formula & case & method & remark & result \\
\hline
amorphous HfO₂ with 6.7 OH/nm² & reaction Hf(NMe2)4 → HfC8H24N4(H)* (in which the surface's O-H bond parts, with what it took from the surface in brackets; Hf(NMe2)4 = tetrakis(dimethylamido)hafnium) at a full inhibitor layer of HCOOH (bound by HCOOH + OH* → CHO2* + H2O; 6.7 per nm²), less one molecule per cell,, A = 1.19 nm² per cell & rev-vdW-DF2//r2SCAN+rVV10 & not checked against measurements; one patch of a glass that a learned potential made & final-state energy with products adsorbed, relative to reactants at infinite separation -0.86 eV \\
TiN(111), with a full layer of F in the places of the next N & tetrakis(dimethylamido)hafnium adsorbed, 0.93 nm² cell & rev-vdW-DF2//r2SCAN+rVV10 & not checked against measurements & energy change on adsorption of the intact molecule (negative if bound) -0.55 eV \\
bare ruthenium(0001) & reaction [C12H28NSi]* + Ru(EtCp)2 → EtCp* + [C12H28NSi]Ru(EtCp)* (Ru(EtCp)2 = bis(ethylcyclopentadienyl)ruthenium) at a full inhibitor layer of (dimethylamino)dimethyl(octyl)silane (bound by SiMe2(nOct)(NMe2) → SiC12H28N* + ½ H2; 1.9 per nm²), less one molecule per cell,, 1.57 nm² supercell, gas pressure 10 Pa & transition-state theory on optB88-vdW//r2SCAN+rVV10 & not checked against measurements; a structure isn't fully relaxed; from a constrained structure, not a true saddle; the final products' energy is unknown; the reference layer relaxed to a lower form; with estimated vibrations & log10 of the site-normalised net rate (s⁻¹) at 150 °C, parallel reactions not considered -36.8; log10 of the site-normalised net rate (s⁻¹) at 250 °C, parallel reactions not considered -29.1; log10 of the site-normalised net rate (s⁻¹) at 350 °C, parallel reactions not considered -24.6 \\
α-cristobalite SiO₂(101) (Si-H coverage 4.9 nm⁻²) & reaction Mo(PhEt)2 → Mo(PhEt)* + PhEt (Mo(PhEt)2 = bis(ethylbenzene)molybdenum), A = 1.63 nm² per cell & HSE06-D3(BJ)//r2SCAN+rVV10 & not checked against measurements & reaction energy including product desorption, relative to the separated reactants 1.57 eV \\
bare tungsten(110) & reaction Ru(tmm)(CO)3 → C7H5O3Ru* + H* (by C-H scission; Ru(tmm)(CO)3 = tricarbonyl(trimethylenemethane)ruthenium) at a full inhibitor layer of butanal (bound by butanal → C4H7O* + ½ H2; 4.0 per nm²), less one molecule per cell,, 1.48 nm² supercell, gas pressure 10 Pa & transition-state theory on rev-vdW-DF2//r2SCAN+rVV10 & not checked against measurements; from a constrained structure, not a true saddle; no path to this product was searched; the inhibitors move aside, over an unknown barrier; the top may be a constrained point on the way into the layer; with estimated vibrations & log10 of the site-normalised net rate (s⁻¹) at 150 °C, parallel reactions not considered -7.4; log10 of the site-normalised net rate (s⁻¹) at 250 °C, parallel reactions not considered -6.7; log10 of the site-normalised net rate (s⁻¹) at 350 °C, parallel reactions not considered -6.1 \\
bare copper(111) & HfCl4 adsorbed on a full inhibitor layer of p-toluidine (bound by toluidine → C7H8N* + ½ H2; 4.0 per nm²), 1.48 nm² supercell, gas pressure 10 Pa & transition-state theory on rev-vdW-DF2//r2SCAN+rVV10 & not checked against measurements; with estimated vibrations & base-10 logarithm of the equilibrium fractional coverage of the intact adsorbate at 250 °C, without reactions -10.5 \\